DFT results

According to r2SCAN, hexagonal Cr2AuAgSe4 in No. 187 has a mean Bader basin volume (Ag) of 27.5 Å³, a mean Bader basin volume (Au) of 29.0 Å³, a mean Bader basin volume (Cr) of 10.6 Å³ and a mean Bader basin volume (Se) of 25.9 Å³.

At the r2SCAN level, tetragonal Sn2Ti2Sc2O in No. 139 shows a states at Fermi level with spin-orbit coupling of 0.55 per eV per atom.

According to r2SCAN+U, Mg30CrTiO32 in P4/mmm has a field gradient Vzz (Cr) of -10.0 ×10²¹ V/m², a field gradient's asymmetry (Cr) of 0.00, a quadrupole coupling size (Cr) of 36.3 MHz, a highest NQR line (Cr) of 18.2 MHz, a field gradient Vzz (Ti) of 5.80 ×10²¹ V/m² and a field gradient's asymmetry (Ti) of 0.07.

At the r2SCAN level, monoclinic Pt4NiV in No. 12 shows a mean Bader charge (V) of 1.41 e, a mean Bader charge (Ni) of 0.36 e and a mean Bader charge (Pt) of -0.44 e.

At the r2SCAN level, tetragonal Al3ZnAg4Sr2 in No. 115 shows a colour CIELAB (L*) of 88, a colour CIELAB (a*) of -1, a colour CIELAB (b*) of 3 and a colour CIELAB (C*) of 3.

At the HSE06 level, C4H11AuBIN2 in P-1 shows a calculated band gap of 2.56 eV.

At the r2SCAN level, orthorhombic AlAuNb4 in No. 65 shows a field gradient Vzz (Al) of -2.90 ×10²¹ V/m², a field gradient's asymmetry (Al) of 0.09, a quadrupole coupling size (Al) of 10.3 MHz and a highest NQR line (Al) of 3.08 MHz.

According to r2SCAN, rhombohedral Ni8HfY3 in No. 160 (remark: metallic, and in good metals electrons carry most of the heat) has a bulk over shear modulus of 2.35, a longitudinal sound speed of 5.07 km/s, a transverse sound speed of 2.64 km/s, a mean sound speed of 2.96 km/s, a Debye temperature of 360 K and a minimum lattice thermal conductivity of 0.96 W/(m K).

At the r2SCAN level, trigonal Ca6N3I2Cl in No. 164 shows a nearest neighbours (Ca–N) of 2.48 Å, a nearest neighbours (Ca–Cl) of 2.97 Å and a nearest neighbours (Ca–I) of 3.27 Å.

According to r2SCAN+rVV10, triclinic C32H36N2O4S2 in No. 2 has a mean Bader basin volume (C) of 9.3 Å³, a mean Bader basin volume (H) of 6.8 Å³, a mean Bader basin volume (O) of 16.1 Å³, a mean Bader basin volume (N) of 15.3 Å³ and a mean Bader basin volume (S) of 25.2 Å³.

According to r2SCAN, hexagonal lanthanum trialuminide in No. 194 has a unscreened plasma energy of free electrons of 3.33 eV, a least unscreened plasma energy over polarisations of 3.13 eV, a lowest plasmon of 13.43 eV, a plasmonic quality −ε1/ε2 at 633 nm of 0.43, a sunlight absorbed by an opaque piece of 31 % and a daylight through a 10 nm film of 18 %.

At the r2SCAN level, SrRuSn4 in I4/mcm shows a shear modulus of 32.8 GPa, a Young's modulus of 81.4 GPa, a Poisson ratio of 0.24, a density of 6.86 g/cm³, a hydrostatic bulk modulus of 49.4 GPa and a universal anisotropy index of 0.55.